Simulation summary

Compound  Symmetry  Case  Functional  Remark  Substitution energy E_sub [eV]
enargite (AsCu3S4)  -  In(Cu) defect (site 2 of 2), on 1 of 12 sublattice sites  MACE-MPA-0 (machine-learned potential)  -  -0.1
orthorhombic B2Ru  -  Li(Ru) defect, on 1 of 8 sublattice sites  PBEsol  -  2.3
hexagonal CoNi7  P-6m2  Fe(Ni) defect (site 1 of 3), on 1 of 21 sublattice sites  PBEsol  -  -0.4
orthorhombic CSi4  Imm2  Bi(Si) defect (site 2 of 5), on 1 of 40 sublattice sites  PET-OMAD-S (machine-learned potential)  -  3.1
hexagonal Ni2Si3  P63/mmc  Co(Ni) defect, on 1 of 12 sublattice sites  vdW-DF2  doubtful: it includes the strain energy of another functional's geometry  -0.1
skutterudite As3Ir  -  Rh(Ir) defect, on 1 of 8 sublattice sites  HSE06  doubtful: it includes the strain energy of another functional's geometry  -0.1
orthorhombic Cu2GeS3  Cmc21  In(Ge) defect, on 1 of 6 sublattice sites  PBEsol  -  -0.3
monoclinic BNi  C2/c  Al(B) defect, on 1 of 16 sublattice sites  r2SCAN+SOC  doubtful: it includes the strain energy of another functional's geometry  1.6
orthorhombic Au2BaGaSi  Cmme  Pd(Au) defect (4-fold site), on 1 of 12 sublattice sites  PBEsol  -  -0.5
tetragonal La8Pd5Pt  I-4  Au(Pd) defect (site 1 of 2), on 1 of 10 sublattice sites  HSE06  -  0.4
RuAsO4  I41md  N substituting for O (next to 2 As and 1 Ru), 1 in 16  PBEsol  -  2.5
orthorhombic Ca2CoCuN2  Pmmm  Ir(Co) defect, on 1 of 4 sublattice sites  PBEsol  -  0.0
rhombohedral C5Mo2Si2Ti  R3m  vanadium incorporated on the titanium sublattice, on 1 of 4 sublattice sites  PBEsol  -  0.3
TiW2Mn  F-43m  Fe substituting for Mn, 1 in 8  PBEsol  -  0.1
post-perovskite GeMgO3  -  Pt(Ge) defect, on 1 of 6 sublattice sites  PET-OMat-S (machine-learned potential)  -  3.2
orthorhombic AlAs4B2Ga  Amm2  Zn(Ga) defect, on 1 of 4 sublattice sites  HSE06  doubtful: it includes the strain energy of another functional's geometry  0.6